1. reaction H2O2 + In(OH)2(OInCl2(H2O))(H2O) → InCl2(OOH)(H2O) + In(OH)3(H2O) in water, in pure water, 1 M undissociated molecules, continuum solvation only: ωB97M-V/SMD//B3LYP-D4 (remark: checked against only a few measurements) ΔG of reaction (25 °C) 49.4 kJ mol⁻¹, electronic energy change of the reaction 71.2 kJ mol⁻¹
2. the aqueous reaction CH3C(O)OOH + SiH2(NH2)(SiH3) → CH3COOH + SiH2(NH2)(OSiH3), undissociated molecules at 1 mol/L in pure water, no explicit solvent: LC-ωPBE-D3(BJ)/SMD//B3LYP-D4 (remark: checked against only a few measurements) ΔG of reaction (25 °C) -527.2 kJ mol⁻¹
3. solution-phase reaction H3PO4 + Hf(OH)3(OHfF2(OH)) = P(O)(OH)2(OHfF2(OH)) + Hf(OH)4 (forward direction, solvent: water), in pure water, 1 M undissociated molecules, continuum solvation only: PBE0-D3(BJ)/SMD//B3LYP-D4 (remark: checked against only a few measurements) ΔG of reaction (25 °C) -9.4 kJ mol⁻¹
4. the aqueous reaction Si(CH3)2(CH2Cl)(OSiH3) + H3PO4 → Si(CH3)2(CH2Cl)(OP(O)(OH)2) + SiH3(OH), undissociated molecules at 1 mol/L in pure water, no explicit solvent: LC-ωPBE-D3(BJ)/SMD//B3LYP-D4 (remark: checked against only a few measurements) ΔG of reaction (25 °C) 2.3 kJ mol⁻¹
5. HF + SiF3(SbH2) → SiF4 + SbH3 (in water), in pure water, 1 M undissociated molecules, continuum solvation only: r2SCAN-D4/SMD//B3LYP-D4 (remark: checked against only a few measurements; the continuum hydrates HF too weakly) ΔG of reaction (25 °C) -100.6 kJ mol⁻¹
6. reaction of Si(OH)3(Si(SiH3)3) with H2O in water to yield Si(OH)4 and SiH(SiH3)3, in pure water, 1 M undissociated molecules, continuum solvation only: PBE0-D3(BJ)/SMD//B3LYP-D4 (remark: checked against only a few measurements) ΔG of reaction (25 °C) -93.4 kJ mol⁻¹
7. HF + Si(OH)3(CF3) → CHF3 + SiF(OH)3 (in water), in pure water, 1 M undissociated molecules, continuum solvation only: PBE0-D3(BJ)/SMD//B3LYP-D4 (remark: checked against only a few measurements; the continuum hydrates HF too weakly) ΔG of reaction (25 °C) -167.1 kJ mol⁻¹
8. the aqueous reaction S(O)2(OH)(OOH) + Si(SiH3)4 → H2SO4 + Si(SiH3)3(OSiH3), undissociated molecules at 1 mol/L in pure water, no explicit solvent: ωB97M-V/C-PCM//B3LYP-D4 (remark: checked against only a few measurements) ΔG of reaction (25 °C) -488.2 kJ mol⁻¹
9. reaction between H3PO4 and AlCl2(AsH2)(H2O) in aqueous solution giving P(O)(OH)2(OAlCl2(H2O)) and AsH3, in pure water, 1 M undissociated molecules, continuum solvation only: ωB97M-V/SMD//B3LYP-D4 (remark: checked against only a few measurements) ΔG of reaction (25 °C) -111.1 kJ mol⁻¹, electronic energy change of the reaction -115.8 kJ mol⁻¹
10. SiF3(CH2CH3) + H2O → CH3(CH3) + SiF3(OH) (in water), in pure water, 1 M undissociated molecules, continuum solvation only: ωB97M-V/C-PCM//B3LYP-D4 (remark: checked against only a few measurements) ΔG of reaction (25 °C) -96.9 kJ mol⁻¹
11. aqueous reaction HF + H16GeOSi9 (SMILES O[Si]12[SiH2][SiH]3[SiH2][SiH]([SiH2][SiH]([SiH2]3)[GeH2]1)[SiH2]2) → H17FGeOSi9 (SMILES O[Si]1(F)[SiH2][SiH]2[SiH2][SiH]([GeH3])[SiH2][SiH]([SiH2]2)[SiH2]1), in pure water, 1 M undissociated molecules, continuum solvation only: ωB97M-V/C-PCM//B3LYP-D4 (remark: checked against only a few measurements) ΔG of reaction (25 °C) -73.5 kJ mol⁻¹
12. S(O)2(OH)(OOH) + GeH(OH)(GeH3)2 → H2SO4 + GeH(OH)(GeH3)(OGeH3) (in water), in pure water, 1 M undissociated molecules, continuum solvation only: r2SCAN-D4/SMD//B3LYP-D4 (remark: checked against only a few measurements) ΔG of reaction (25 °C) -375.3 kJ mol⁻¹
13. reaction H2O + Ga(OH)2(OGaCl2(H2O))(H2O) → GaCl2(OH)(H2O) + Ga(OH)3(H2O) in water, in pure water, 1 M undissociated molecules, continuum solvation only: PBE0-D3(BJ)/SMD//B3LYP-D4 (remark: checked against only a few measurements) ΔG of reaction (25 °C) 44.1 kJ mol⁻¹
14. the aqueous reaction H2O2 + AlCl2(AsH2)(H2O) → H2O + AlCl2(OAsH2)(H2O), undissociated molecules at 1 mol/L in pure water, no explicit solvent: ωB97M-V/C-PCM//B3LYP-D4 (remark: checked against only a few measurements) ΔG of reaction (25 °C) -381.1 kJ mol⁻¹
15. formation of ZrF3(OP(O)(OH)2) and Si(OH)4 from ZrF3(OSi(OH)3) and H3PO4 in water, in pure water, 1 M undissociated molecules, continuum solvation only: DLPNO-CCSD(T)/CBS//B3LYP-D4 plus ωB97M-V/SMD solvation (remark: checked against only a few measurements) ΔG of reaction (25 °C) -5.3 kJ mol⁻¹
16. the aqueous reaction NH2OH + SiH(GeH3)3 → SiH(GeH3)2(ONH2) + GeH4, undissociated molecules at 1 mol/L in pure water, no explicit solvent: PBE0-D3(BJ)/SMD//B3LYP-D4 (remark: checked against only a few measurements) ΔG of reaction (25 °C) -23.8 kJ mol⁻¹
17. HCl + Ge(OH)3(NHGeF3) → GeF3Cl + Ge(OH)3(NH2) (in water), in pure water, 1 M undissociated molecules, continuum solvation only: ωB97M-V/C-PCM//B3LYP-D4 (remark: checked against only a few measurements) ΔG of reaction (25 °C) -14.9 kJ mol⁻¹
18. reaction of ZrF3(OSi(OH)3) with H2O2 in water to yield ZrF3(OOH) and Si(OH)4, in pure water, 1 M undissociated molecules, continuum solvation only: DLPNO-CCSD(T)/CBS//B3LYP-D4 plus ωB97M-V/SMD solvation (remark: checked against only a few measurements) ΔG of reaction (25 °C) -1.6 kJ mol⁻¹
19. SiH3(NH2) + H2O → SiH2(OH)(NH2) + H2 (in water), in pure water, 1 M undissociated molecules, continuum solvation only: LC-ωPBE-D3(BJ)/SMD//B3LYP-D4 (remark: checked against only a few measurements) ΔG of reaction (25 °C) -77.6 kJ mol⁻¹
20. HOCl + SiH(SiH3)2(OSiH3) → HCl + Si(OH)(SiH3)2(OSiH3) (in water), in pure water, 1 M undissociated molecules, continuum solvation only: ωB97M-V/C-PCM//B3LYP-D4 (remark: checked against only a few measurements) ΔG of reaction (25 °C) -346.7 kJ mol⁻¹
21. the aqueous reaction HF + SiH3(OH) → SiH2F(OH) + H2, undissociated molecules at 1 mol/L in pure water, no explicit solvent: ωB97M-V/C-PCM//B3LYP-D4 (remark: checked against only a few measurements) ΔG of reaction (25 °C) -122.9 kJ mol⁻¹
22. aqueous reaction H3PO4 + Ga(OH)2(NHGaF2(H2O))(H2O) → P(O)(OH)2(OGaF2(H2O)) + Ga(OH)2(NH2)(H2O), in pure water, 1 M undissociated molecules, continuum solvation only: ωB97M-V/SMD//B3LYP-D4 (remark: checked against only a few measurements) ΔG of reaction (25 °C) -30.0 kJ mol⁻¹, electronic energy change of the reaction -26.1 kJ mol⁻¹
23. reaction between H3PO4 and Ti(OH)3(OSiF3) in aqueous solution giving SiF3(OP(O)(OH)2) and Ti(OH)4, in pure water, 1 M undissociated molecules, continuum solvation only: PBE0-D3(BJ)/SMD//B3LYP-D4 (remark: checked against only a few measurements) ΔG of reaction (25 °C) 41.5 kJ mol⁻¹
24. formation of Sn(OH)(CH3)2(OP(O)(OH)2) and Sn(OH)3(CH3) from Sn(OH)(CH3)2(OSn(OH)2(CH3)) and H3PO4 in water, in pure water, 1 M undissociated molecules, continuum solvation only: ωB97M-V/C-PCM//B3LYP-D4 (remark: checked against only a few measurements) ΔG of reaction (25 °C) -35.9 kJ mol⁻¹
25. H2O2 + GeF(OH)2(GeH3) → H2O + GeF(OH)2(OGeH3) (in water), in pure water, 1 M undissociated molecules, continuum solvation only: DLPNO-CCSD(T)/CBS//B3LYP-D4 plus ωB97M-V/SMD solvation (remark: checked against only a few measurements) ΔG of reaction (25 °C) -362.3 kJ mol⁻¹
26. reaction H3PO4 + In(OH)2(OInCl2(H2O))(H2O) → P(O)(OH)2(OInCl2(H2O)) + In(OH)3(H2O) in water, in pure water, 1 M undissociated molecules, continuum solvation only: ωB97M-V/SMD//B3LYP-D4 (remark: checked against only a few measurements) ΔG of reaction (25 °C) 1.4 kJ mol⁻¹, electronic energy change of the reaction 7.6 kJ mol⁻¹
27. the aqueous reaction C2H8O2Si2 (SMILES C[Si]1(C)O[SiH2]O1) + HF → SiF(CH3)2(OSiH2OH), undissociated molecules at 1 mol/L in pure water, no explicit solvent: ωB97M-V/C-PCM//B3LYP-D4 (remark: checked against only a few measurements) ΔG of reaction (25 °C) -120.4 kJ mol⁻¹
28. aqueous reaction H3PO4 + In(OH)2(NHInCl2(H2O))(H2O) → P(O)(OH)2(OInCl2(H2O)) + In(OH)2(NH2)(H2O), in pure water, 1 M undissociated molecules, continuum solvation only: DLPNO-CCSD(T)/CBS//B3LYP-D4 plus ωB97M-V/SMD solvation (remark: checked against only a few measurements) ΔG of reaction (25 °C) -31.0 kJ mol⁻¹
29. the aqueous reaction H2O2 + Si(OH)3(Si(GeH3)2(SiH3)) → H2O + Si(OH)3(OSi(GeH3)2(SiH3)), undissociated molecules at 1 mol/L in pure water, no explicit solvent: ωB97M-V/SMD//B3LYP-D4 (remark: checked against only a few measurements) ΔG of reaction (25 °C) -512.5 kJ mol⁻¹, electronic energy change of the reaction -528.8 kJ mol⁻¹